Computed values

According to r2SCAN meta-GGA, the (111) surface of LiSc2Ru (space group Fm-3m) has an electron work function of 2.8 eV.